First-principles data

a two-atom system of uncharged B and Os in free space (lowest electronic state found, classical scattering by the repulsive part of the potential, by centre-of-mass energy) was studied in scalar-relativistic MP2 (remark: not checked against measurements), where its momentum-transfer cross section (at 100 eV) equals 2.49 Å², its momentum-transfer cross section (at 300 eV) equals 1.48 Å², its momentum-transfer cross section (at 1000 eV) equals 0.720 Å² and its momentum-transfer cross section (at 3000 eV) equals 0.330 Å².
Within scalar-relativistic ωB97M-V, an isolated pair of neutral Cs and Ir atoms (lowest electronic state found, classical scattering by the repulsive part of the potential, by centre-of-mass energy) (remark: not checked against measurements) is found to have a momentum-transfer cross section (at 100 eV) of 5.67 Å², a momentum-transfer cross section (at 300 eV) of 3.82 Å², a momentum-transfer cross section (at 1000 eV) of 2.25 Å² and a momentum-transfer cross section (at 3000 eV) of 1.26 Å².
a two-atom system of uncharged He and Au in free space (lowest electronic state found, classical scattering by the repulsive part of the potential, by centre-of-mass energy) was studied in scalar-relativistic MP2 (remark: not checked against measurements), where its momentum-transfer cross section (at 100 eV) equals 1.73 Å², its momentum-transfer cross section (at 300 eV) equals 0.925 Å², its momentum-transfer cross section (at 1000 eV) equals 0.407 Å² and its momentum-transfer cross section (at 3000 eV) equals 0.163 Å².
Within scalar-relativistic CCSD(T), an isolated pair of neutral H and Re atoms (lowest electronic state found, classical scattering by the repulsive part of the potential, by centre-of-mass energy) (remark: not checked against measurements) is found to have a momentum-transfer cross section (at 100 eV) of 1.19 Å², a momentum-transfer cross section (at 300 eV) of 0.585 Å², a momentum-transfer cross section (at 1000 eV) of 0.227 Å² and a momentum-transfer cross section (at 3000 eV) of 0.0840 Å².
an isolated pair of neutral C and Os atoms (lowest electronic state found, classical scattering by the repulsive part of the potential, by centre-of-mass energy) was studied in scalar-relativistic r2SCAN (remark: not checked against measurements), where its momentum-transfer cross section (at 100 eV) equals 2.55 Å², its momentum-transfer cross section (at 300 eV) equals 1.59 Å², its momentum-transfer cross section (at 1000 eV) equals 0.801 Å² and its momentum-transfer cross section (at 3000 eV) equals 0.376 Å².
a two-atom system of uncharged La and Tl in free space (lowest electronic state found, classical scattering by the repulsive part of the potential, by centre-of-mass energy) was studied in scalar-relativistic PBE0 (remark: not checked against measurements), where its momentum-transfer cross section (at 100 eV) equals 6.23 Å², its momentum-transfer cross section (at 300 eV) equals 4.00 Å², its momentum-transfer cross section (at 1000 eV) equals 2.34 Å² and its momentum-transfer cross section (at 3000 eV) equals 1.31 Å².
a two-atom system of uncharged Ag and I in free space (lowest electronic state found, classical scattering by the repulsive part of the potential, by centre-of-mass energy) was studied in scalar-relativistic LDA (remark: not checked against measurements), where its momentum-transfer cross section (at 100 eV) equals 5.32 Å², its momentum-transfer cross section (at 300 eV) equals 3.54 Å², its momentum-transfer cross section (at 1000 eV) equals 2.02 Å² and its momentum-transfer cross section (at 3000 eV) equals 1.10 Å².
Within scalar-relativistic r2SCAN, an isolated pair of neutral Si and Br atoms (lowest electronic state found, classical scattering by the repulsive part of the potential, by centre-of-mass energy) (remark: not checked against measurements) is found to have a momentum-transfer cross section (at 100 eV) of 3.65 Å², a momentum-transfer cross section (at 300 eV) of 2.05 Å², a momentum-transfer cross section (at 1000 eV) of 1.01 Å² and a momentum-transfer cross section (at 3000 eV) of 0.469 Å².
an isolated pair of neutral S and Os atoms (lowest electronic state found, classical scattering by the repulsive part of the potential, by centre-of-mass energy) was studied in scalar-relativistic CCSD(T) (remark: not checked against measurements), where its momentum-transfer cross section (at 100 eV) equals 3.96 Å², its momentum-transfer cross section (at 300 eV) equals 2.53 Å², its momentum-transfer cross section (at 1000 eV) equals 1.36 Å² and its momentum-transfer cross section (at 3000 eV) equals 0.697 Å².
Within scalar-relativistic Hartree-Fock, a two-atom system of uncharged Ca and Hf in free space (lowest electronic state found, classical scattering by the repulsive part of the potential, by centre-of-mass energy) (remark: not checked against measurements) is found to have a momentum-transfer cross section (at 100 eV) of 4.44 Å², a momentum-transfer cross section (at 300 eV) of 2.67 Å², a momentum-transfer cross section (at 1000 eV) of 1.43 Å² and a momentum-transfer cross section (at 3000 eV) of 0.746 Å².
a two-atom system of uncharged Zn and As in free space (lowest electronic state found, classical scattering by the repulsive part of the potential, by centre-of-mass energy) was studied in scalar-relativistic r2SCAN (remark: not checked against measurements), where its momentum-transfer cross section (at 100 eV) equals 3.66 Å², its momentum-transfer cross section (at 300 eV) equals 2.33 Å², its momentum-transfer cross section (at 1000 eV) equals 1.30 Å² and its momentum-transfer cross section (at 3000 eV) equals 0.662 Å².
a two-atom system of uncharged Mo and La in free space (lowest electronic state found, classical scattering by the repulsive part of the potential, by centre-of-mass energy) was studied in scalar-relativistic CCSD(T) (remark: not checked against measurements), where its momentum-transfer cross section (at 100 eV) equals 5.26 Å².
a two-atom system of uncharged Fe and Y in free space (lowest electronic state found, classical scattering by the repulsive part of the potential, by centre-of-mass energy) was studied in scalar-relativistic LDA (remark: not checked against measurements), where its momentum-transfer cross section (at 100 eV) equals 3.51 Å², its momentum-transfer cross section (at 300 eV) equals 2.31 Å², its momentum-transfer cross section (at 1000 eV) equals 1.33 Å² and its momentum-transfer cross section (at 3000 eV) equals 0.686 Å².
Within scalar-relativistic LDA, a two-atom system of uncharged Ar and Sr in free space (lowest electronic state found, classical scattering by the repulsive part of the potential, by centre-of-mass energy) (remark: not checked against measurements) is found to have a momentum-transfer cross section (at 100 eV) of 4.43 Å², a momentum-transfer cross section (at 300 eV) of 2.53 Å², a momentum-transfer cross section (at 1000 eV) of 1.20 Å² and a momentum-transfer cross section (at 3000 eV) of 0.576 Å².
a two-atom system of uncharged Zr and La in free space (lowest electronic state found, classical scattering by the repulsive part of the potential, by centre-of-mass energy) was studied in scalar-relativistic MP2 (remark: not checked against measurements; far from CCSD(T), as second order isn't enough), where its momentum-transfer cross section (at 100 eV) equals 5.56 Å², its momentum-transfer cross section (at 300 eV) equals 3.54 Å², its momentum-transfer cross section (at 1000 eV) equals 1.93 Å² and its momentum-transfer cross section (at 3000 eV) equals 1.04 Å².
Within scalar-relativistic r2SCAN, a two-atom system of uncharged Ga and Rh in free space (lowest electronic state found, classical scattering by the repulsive part of the potential, by centre-of-mass energy) (remark: not checked against measurements) is found to have a momentum-transfer cross section (at 100 eV) of 4.24 Å², a momentum-transfer cross section (at 300 eV) of 2.70 Å², a momentum-transfer cross section (at 1000 eV) of 1.47 Å² and a momentum-transfer cross section (at 3000 eV) of 0.798 Å².
a two-atom system of uncharged He and Sc in free space (lowest electronic state found, classical scattering by the repulsive part of the potential, by centre-of-mass energy) was studied in scalar-relativistic CCSD(T) (remark: not checked against measurements), where its momentum-transfer cross section (at 100 eV) equals 1.28 Å², its momentum-transfer cross section (at 300 eV) equals 0.581 Å², its momentum-transfer cross section (at 1000 eV) equals 0.211 Å² and its momentum-transfer cross section (at 3000 eV) equals 0.0647 Å².
a two-atom system of uncharged Be and N in free space (lowest electronic state found, classical scattering by the repulsive part of the potential, by centre-of-mass energy) was studied in scalar-relativistic LDA (remark: not checked against measurements), where its momentum-transfer cross section (at 100 eV) equals 0.966 Å², its momentum-transfer cross section (at 300 eV) equals 0.413 Å², its momentum-transfer cross section (at 1000 eV) equals 0.144 Å² and its momentum-transfer cross section (at 3000 eV) equals 0.0429 Å².
Within scalar-relativistic MP2, a two-atom system of uncharged F and Se in free space (lowest electronic state found, classical scattering by the repulsive part of the potential, by centre-of-mass energy) (remark: not checked against measurements) is found to have a momentum-transfer cross section (at 100 eV) of 2.57 Å², a momentum-transfer cross section (at 300 eV) of 1.58 Å², a momentum-transfer cross section (at 1000 eV) of 0.753 Å² and a momentum-transfer cross section (at 3000 eV) of 0.339 Å².
Within scalar-relativistic Hartree-Fock, an isolated pair of neutral Na and W atoms (lowest electronic state found, classical scattering by the repulsive part of the potential, by centre-of-mass energy) (remark: not checked against measurements) is found to have a momentum-transfer cross section (at 100 eV) of 3.72 Å², a momentum-transfer cross section (at 300 eV) of 2.13 Å², a momentum-transfer cross section (at 1000 eV) of 1.09 Å² and a momentum-transfer cross section (at 3000 eV) of 0.547 Å².
an isolated pair of neutral Ag and La atoms (lowest electronic state found, classical scattering by the repulsive part of the potential, by centre-of-mass energy) was studied in scalar-relativistic LDA (remark: not checked against measurements), where its momentum-transfer cross section (at 100 eV) equals 5.21 Å², its momentum-transfer cross section (at 300 eV) equals 3.46 Å², its momentum-transfer cross section (at 1000 eV) equals 2.02 Å² and its momentum-transfer cross section (at 3000 eV) equals 1.10 Å².
Within scalar-relativistic ωB97M-V, a two-atom system of uncharged Cd and Tl in free space (lowest electronic state found, classical scattering by the repulsive part of the potential, by centre-of-mass energy) (remark: not checked against measurements) is found to have a momentum-transfer cross section (at 100 eV) of 5.89 Å², a momentum-transfer cross section (at 300 eV) of 3.86 Å², a momentum-transfer cross section (at 1000 eV) of 2.21 Å² and a momentum-transfer cross section (at 3000 eV) of 1.24 Å².
a two-atom system of uncharged B and Xe in free space (lowest electronic state found, classical scattering by the repulsive part of the potential, by centre-of-mass energy) was studied in scalar-relativistic r2SCAN (remark: not checked against measurements), where its momentum-transfer cross section (at 100 eV) equals 3.10 Å², its momentum-transfer cross section (at 300 eV) equals 1.64 Å², its momentum-transfer cross section (at 1000 eV) equals 0.736 Å² and its momentum-transfer cross section (at 3000 eV) equals 0.306 Å².
Within scalar-relativistic Hartree-Fock, a two-atom system of uncharged Si and Re in free space (lowest electronic state found, classical scattering by the repulsive part of the potential, by centre-of-mass energy) (remark: not checked against measurements) is found to have a momentum-transfer cross section (at 100 eV) of 4.03 Å², a momentum-transfer cross section (at 300 eV) of 2.45 Å², a momentum-transfer cross section (at 1000 eV) of 1.27 Å² and a momentum-transfer cross section (at 3000 eV) of 0.643 Å².
a two-atom system of uncharged Mn and Pt in free space (lowest electronic state found, classical scattering by the repulsive part of the potential, by centre-of-mass energy) was studied in scalar-relativistic r2SCAN (remark: not checked against measurements), where its momentum-transfer cross section (at 100 eV) equals 4.15 Å², its momentum-transfer cross section (at 300 eV) equals 2.71 Å², its momentum-transfer cross section (at 1000 eV) equals 1.57 Å² and its momentum-transfer cross section (at 3000 eV) equals 0.873 Å².
Within scalar-relativistic ωB97M-V, an isolated pair of neutral Ru and Sn atoms (lowest electronic state found, classical scattering by the repulsive part of the potential, by centre-of-mass energy) (remark: not checked against measurements) is found to have a momentum-transfer cross section (at 100 eV) of 5.28 Å², a momentum-transfer cross section (at 300 eV) of 3.39 Å², a momentum-transfer cross section (at 1000 eV) of 1.89 Å² and a momentum-transfer cross section (at 3000 eV) of 1.04 Å².
Within scalar-relativistic r2SCAN, an isolated pair of neutral Ir and Pt atoms (lowest electronic state found, classical scattering by the repulsive part of the potential, by centre-of-mass energy) (remark: not checked against measurements) is found to have a momentum-transfer cross section (at 100 eV) of 5.40 Å², a momentum-transfer cross section (at 300 eV) of 3.70 Å², a momentum-transfer cross section (at 1000 eV) of 2.25 Å² and a momentum-transfer cross section (at 3000 eV) of 1.33 Å².
a two-atom system of uncharged Ni and Ba in free space (lowest electronic state found, classical scattering by the repulsive part of the potential, by centre-of-mass energy) was studied in scalar-relativistic CCSD(T) (remark: not checked against measurements), where its momentum-transfer cross section (at 100 eV) equals 4.20 Å², its momentum-transfer cross section (at 300 eV) equals 2.75 Å², its momentum-transfer cross section (at 1000 eV) equals 1.57 Å² and its momentum-transfer cross section (at 3000 eV) equals 0.832 Å².
Within scalar-relativistic LDA, a two-atom system of uncharged Be and Re in free space (lowest electronic state found, classical scattering by the repulsive part of the potential, by centre-of-mass energy) (remark: not checked against measurements) is found to have a momentum-transfer cross section (at 100 eV) of 2.32 Å², a momentum-transfer cross section (at 300 eV) of 1.32 Å², a momentum-transfer cross section (at 1000 eV) of 0.624 Å² and a momentum-transfer cross section (at 3000 eV) of 0.276 Å².
an isolated pair of neutral O and Ge atoms (lowest electronic state found, classical scattering by the repulsive part of the potential, by centre-of-mass energy) was studied in scalar-relativistic CCSD(T) (remark: not checked against measurements), where its momentum-transfer cross section (at 100 eV) equals 2.41 Å², its momentum-transfer cross section (at 300 eV) equals 1.40 Å², its momentum-transfer cross section (at 1000 eV) equals 0.658 Å² and its momentum-transfer cross section (at 3000 eV) equals 0.296 Å².
an isolated pair of neutral Mn and Zr atoms (lowest electronic state found, classical scattering by the repulsive part of the potential, by centre-of-mass energy) was studied in scalar-relativistic CCSD(T) (remark: not checked against measurements; less sure, as one determinant describes the pair poorly), where its momentum-transfer cross section (at 100 eV) equals 3.55 Å², its momentum-transfer cross section (at 300 eV) equals 2.33 Å², its momentum-transfer cross section (at 1000 eV) equals 1.34 Å² and its momentum-transfer cross section (at 3000 eV) equals 0.686 Å².
Within scalar-relativistic MP2, a two-atom system of uncharged O and Au in free space (lowest electronic state found, classical scattering by the repulsive part of the potential, by centre-of-mass energy) (remark: not checked against measurements) is found to have a momentum-transfer cross section (at 100 eV) of 2.99 Å², a momentum-transfer cross section (at 300 eV) of 1.85 Å², a momentum-transfer cross section (at 1000 eV) of 0.973 Å² and a momentum-transfer cross section (at 3000 eV) of 0.473 Å².